[r2SCAN+rVV10] RbPa2Br8 (P-1): nearest-neighbour Pa–Br distance = 2.76 Å, nearest-neighbour Rb–Br distance = 3.42 Å
[r2SCAN+rVV10] Na3Sc3NpSe8 (R-3m): nearest-neighbour Sc–Se distance = 2.72 Å, nearest-neighbour Np–Se distance = 2.81 Å, nearest-neighbour Na–Se distance = 2.97 Å
[r2SCAN] Hf6GaP2 (P-62m): nearest-neighbour Hf–Ga distance = 2.63 Å, nearest-neighbour Hf–P distance = 2.70 Å
[r2SCAN] Co5IrGa6 (Cmmm): nearest-neighbour Co–Ga distance = 2.44 Å, nearest-neighbour Ir–Ga distance = 2.55 Å
[r2SCAN+rVV10] Rb4TlSbCl12 (P4/mmm): nearest-neighbour Sb–Cl distance = 2.39 Å, nearest-neighbour Tl–Cl distance = 2.58 Å, nearest-neighbour Rb–Cl distance = 3.39 Å
[r2SCAN+rVV10] MgSnSb (Cm): nearest-neighbour Mg–Sb distance = 2.79 Å, nearest-neighbour Sn–Sb distance = 2.82 Å
[r2SCAN] K7SrBi2B15O30 (R32): nearest-neighbour B–O distance = 1.34 Å, nearest-neighbour Bi–O distance = 2.35 Å, nearest-neighbour Sr–O distance = 2.52 Å, nearest-neighbour K–O distance = 2.74 Å
[r2SCAN] MgAg2Au8 (C2/m): nearest-neighbour Mg–Au distance = 2.86 Å, distance between nearest gold atoms = 2.87 Å, distance between nearest silver atoms = 2.90 Å
[r2SCAN] Ac2PH2I (P-3m1): nearest-neighbour Ac–H distance = 2.52 Å, nearest-neighbour Ac–P distance = 3.10 Å, nearest-neighbour H–I distance = 3.39 Å
[r2SCAN] Pd2Cu5Au5 (C2/m): distance between nearest copper atoms = 2.55 Å, nearest-neighbour Pd–Cu distance = 2.55 Å, nearest-neighbour Cu–Au distance = 2.63 Å
[r2SCAN+rVV10] KCuBr2 (Cmcm): nearest-neighbour Cu–Br distance = 2.42 Å, nearest-neighbour K–Br distance = 3.26 Å
[r2SCAN] La3CuO (Pnma): nearest-neighbour La–O distance = 2.58 Å, nearest-neighbour La–Cu distance = 2.96 Å